DFT results

With SevenNet-l3i5 (machine-learned potential), we obtain for Ge₂Sb₂Se₂Te₃ (Cm, #8) (biaxially strained by +0.75% in the (100) plane) an energy relative to the unstrained cell of 0.804 meV/atom and a mean in-plane stress, positive in tension of 0.563 GPa.

With SevenNet-l3i5 (machine-learned potential), we obtain for GeSnSi₄N₈ (P1, #1) (+2.4% axial strain along [100] at fixed cross-section) an energy relative to the unstrained cell of 7.701 meV/atom and a uniaxial stress, positive in tension of 9.154 GPa.

Calculations on ScAlN₂ (P4/mmm, #123) (biaxially strained by +1.2% in the (100) plane) with PBEsol yield an energy relative to the unstrained cell of 4.535 meV/atom and a mean in-plane stress, positive in tension of 6.204 GPa.

With rigid-ion Morse (force field), we obtain for SrBaZr2O6 (P4/mmm) (+0.75% uniaxial strain along [100]) an energy relative to the unstrained cell of 0.892 meV/atom and a uniaxial stress, positive in tension of 2.577 GPa.

With PBE+D3(BJ), we obtain for tetrachlorostannane (P2/c, #13) (biaxially strained by +2.4% in the (001) plane, cell otherwise fixed) an energy relative to the unstrained cell of 1.209 meV/atom and a mean in-plane stress, positive in tension of 0.434 GPa.

Calculations on GeSi₃ (P2/m, #10) (biaxially strained by +0.8% in the (001) plane) with Tersoff (force field) yield an energy relative to the unstrained cell of 1.539 meV/atom and a mean in-plane stress, positive in tension of 1.476 GPa.

With PET-OMat-S (machine-learned potential), we obtain for a two-dimensional crystal of WMo₃O₁₂ (in-plane uniaxial ε = +2%, ⊥ shortest lattice translation) an energy relative to the unstrained cell of 4.107 meV/atom and a uniaxial stress, positive in tension of 3.665 N/m.

Calculations on IrCo (R3̄m, #166) (biaxially strained by -2.4% in the (112̄0) plane, cell otherwise fixed) with SevenNet-l3i5 (machine-learned potential) yield an energy relative to the unstrained cell of 37.02 meV/atom and a mean in-plane stress, positive in tension of -20.91 GPa.

Calculations on aluminium nitride (biaxially strained by +1.2% in the (0001) plane) with PET-MAD-S 1.6 (machine-learned potential) yield an energy relative to the unstrained cell of 4.013 meV/atom and a mean in-plane stress, positive in tension of 5.033 GPa.

With PBEsol, we obtain for Cd₂SeTe (P3m1, #156) (biaxially strained by +0.8% in the (0001) plane) an energy relative to the unstrained cell of 0.822 meV/atom and a mean in-plane stress, positive in tension of 0.611 GPa.

Calculations on Zn₂GeSiN₄ (P2₁, #4) (biaxially strained by -1.5% in the (001) plane) with MACE-MPA-0 (machine-learned potential) yield an energy relative to the unstrained cell of 5.428 meV/atom and a mean in-plane stress, positive in tension of -5.185 GPa.

With PBEsol, we obtain for Sc2AlN3 (P-3m1) (+1% uniaxial strain along [11-20]) an energy relative to the unstrained cell of 1.155 meV/atom and a uniaxial stress, positive in tension of 3.754 GPa.

Calculations on InAlP₂ (P4̄m2, #115) (biaxially strained by -0.5% in the (001) plane) with GFN1-xTB (tight binding) yield an energy relative to the unstrained cell of 0.324 meV/atom and a mean in-plane stress, positive in tension of -0.437 GPa.

Calculations on AgO₄I (I4̄2m, #121) (biaxially strained by -0.5% in the (001) plane) with PBE+D3(BJ) yield an energy relative to the unstrained cell of 0.237 meV/atom and a mean in-plane stress, positive in tension of -0.346 GPa.

With MACE-MPA-0 (machine-learned potential), we obtain for PdRuSi₂ (P2₁/m, #11) (biaxially strained by -1% in the (001) plane) an energy relative to the unstrained cell of 2.579 meV/atom and a mean in-plane stress, positive in tension of -2.980 GPa.

Calculations on La₂Ni₂GaAs (Imm2, #44) (biaxially strained by +1% in the (001) plane) with SevenNet-0 (machine-learned potential) yield an energy relative to the unstrained cell of 0.841 meV/atom and a mean in-plane stress, positive in tension of 0.639 GPa.

With SevenNet-0 (machine-learned potential), we obtain for TiHf₂NbO₈ (Pmmm, #47) (biaxially strained by -2.4% in the (100) plane) an energy relative to the unstrained cell of 13.19 meV/atom and a mean in-plane stress, positive in tension of -7.446 GPa.

Calculations on Nb₂WCN₂ (P3m1, #156) (uniaxial strain ∥ [0001]: -1.6%) with SevenNet-0 (machine-learned potential) yield an energy relative to the unstrained cell of 3.988 meV/atom and a uniaxial stress, positive in tension of -7.171 GPa.

With r2SCAN, we obtain for YTaAg3Ga3 (P-4m2) (+1.5% biaxial strain in the (110) plane, other dimensions held) an energy relative to the unstrained cell of 5.426 meV/atom and a mean in-plane stress, positive in tension of 3.126 GPa.

Calculations on 2H beta-gallium monoselenide (biaxially strained by -1.5% in the (0001) plane) with PBE+D3(BJ) yield an energy relative to the unstrained cell of 4.373 meV/atom and a mean in-plane stress, positive in tension of -1.784 GPa.

With PBE, we obtain for In₅AlN₆ (P3m1, #156) (biaxially strained by -0.75% in the (0001) plane) an energy relative to the unstrained cell of 1.529 meV/atom and a mean in-plane stress, positive in tension of -1.910 GPa.

With PET-MAD-S 1.6 (machine-learned potential), we obtain for SnSiGe₂ (P4̄m2, #115) (biaxially strained by +2% in the (001) plane) an energy relative to the unstrained cell of 6.207 meV/atom and a mean in-plane stress, positive in tension of 1.925 GPa.

With MACE-MPA-0 (machine-learned potential), we obtain for InGa₂AlO₆ (Cm, #8) (+1.5% shear deformation between [001] and [010]) an energy relative to the unstrained cell of 0.311 meV/atom and a shear stress of 0.573 GPa.

With SevenNet-l3i5+D3(BJ) (machine-learned potential), we obtain for In₂SeS (P6̄m2, #187) (biaxially strained by -1.6% in the (0001) plane) an energy relative to the unstrained cell of 4.282 meV/atom and a mean in-plane stress, positive in tension of -1.549 GPa.

Calculations on Tl4Ga4S3Se5 (P3m1) (+1% biaxial strain in the (0001) plane) with LDA yield an energy relative to the unstrained cell of 1.326 meV/atom and a mean in-plane stress, positive in tension of 0.831 GPa.

With PBE, we obtain for B₆AlSb₇ (Cm, #8) (+2.4% axial strain along [100] at fixed cross-section) an energy relative to the unstrained cell of 5.696 meV/atom and a uniaxial stress, positive in tension of 3.805 GPa.

Calculations on GaAlSb2 (P-4m2) (+3% uniaxial strain along [110], other dimensions held) with LDA yield an energy relative to the unstrained cell of 6.815 meV/atom and a uniaxial stress, positive in tension of 2.549 GPa.

With PBE, we obtain for CaCu₂O₂ (I4₁/amd, #141) (+1.6% axial strain along [110] at fixed cross-section) an energy relative to the unstrained cell of 0.168 meV/atom.

With MACE-MPA-0 (machine-learned potential), we obtain for KLaHfSnO₆ (P4mm, #99) (biaxially strained by +2.4% in the (001) plane) an energy relative to the unstrained cell of 14.35 meV/atom and a mean in-plane stress, positive in tension of 6.640 GPa.

With PET-MAD-S 1.6 (machine-learned potential), we obtain for a sheet of SnSb2Te4 (+0.75% biaxial strain in its plane) an energy relative to the unstrained cell of 0.640 meV/atom and a mean in-plane stress, positive in tension of 0.581 N/m.

Calculations on Li4SiGeO6 (Cm) (-1.2% uniaxial strain along [001]) with rigid-ion Morse (force field) yield an energy relative to the unstrained cell of 0.502 meV/atom and a uniaxial stress, positive in tension of -1.268 GPa.

With PBE+D3(BJ), we obtain for Hf₂ZrS₅Te (P3m1, #156) (biaxially strained by +1.6% in the (0001) plane) an energy relative to the unstrained cell of 4.517 meV/atom and a mean in-plane stress, positive in tension of 1.985 GPa.